Computed values

## monoclinic SrLa2SnO6 (P21/c, No. 14)
SevenNet-0 (machine-learned potential) results
remark: without LO-TO splitting
top zone-centre optical mode: 588 cm^-1

## tetragonal NbNO (I41md, No. 109), +2% uniaxial strain along [110]
PBE results
E_strained − E_unstrained: 2.879 meV atom⁻¹
longitudinal stress in uniaxial tension (+) or compression (−): 3.536 GPa

## rhombohedral ordered In0.5Ga1.5O3 (R3, No. 146), -2.25% uniaxial strain along [0001]
GLLB-SC results
effective mass of electrons: 0.26 m_0

## monoclinic In2GeSiO7 (C2/m, No. 12), C2/m order with 100% unlike pairs
r2SCAN results
formation enthalpy: -2.20 eV per atom

## tetragonal Ca2BiNbO6 (P4/mmm, No. 123)
PBE results
V/N: 15.2 Å3/atom

## monoclinic ordered Ga0.5Al0.5As (Cm, No. 8), -1.6% uniaxial strain along [100]
HSE06@PBE results
calculated smallest direct gap: 1.834 eV

## orthorhombic NaLiMg2F6 (Amm2, No. 38)
PBEsol results
calculated band gap: 6.91 eV

## monoclinic ordered Hf0.5Zr0.5 (Cm, No. 8)
PBEsol results
V/N: 22.0 Å3/atom

## HfZr2TiO8 (P2/m)
r2SCAN results
lattice parameter a: 4.784 Å
cell length b: 3.185 Å
unit cell dimension c: 9.578 Å
ρ_calc: 6.107 g cm⁻³
average nearest-neighbor distance ⟨dNN⟩: 2.037 Å
∠(a, c) of the conventional cell: 90.48 deg

## orthorhombic HfWO5 (Pmn21, No. 31)
PBE results
ρ_calc: 7.223 g cm⁻³
average nearest-neighbor distance ⟨dNN⟩: 1.903 Å
lattice parameter a: 3.861 Å
cell length b: 3.947 Å
unit cell dimension c: 13.35 Å
average first-shell bond length around the Hf site: 1.984 Å

## B1 InN, on the lattice of ZrN
MACE-MPA-0 (machine-learned potential) results
vL (polycrystal): 6.738 km s⁻¹
polycrystalline transverse sound velocity: 3.672 km s⁻¹
Debye temperature derived from elastic moduli: 529.0 K
observed: unstrained InN (wurtzite, P63mc): Debye temperature = 660 K (calorimetric, calorimetry)

## zinc blende BN
PBEsol results
lattice parameter a: 3.604 Å
ρ_calc: 3.520 g cm⁻³
average nearest-neighbor distance ⟨dNN⟩: 1.561 Å
minimum distance from B to its nearest neighbors: 1.561 Å
first-shell B bond distance (max.): 1.561 Å
observed: a = 3.62 Å (zincblende, 298 K), density = 3480 kg/m³ (cubic (β))